Computed values

[r2SCAN+rVV10] AlMn2N3 (P3m1): D_calc = 4.65 g/cc, atomisation energy per atom = 5.02 eV per atom, total DOS at the Fermi energy = 0.241 per eV per atom
[DFT-PBEsol] IrAlLa2O6 (P21/c): D_calc = 8.46 g/cc, decomposition energy ΔE_d (compound minus competing phases) = 72 meV per atom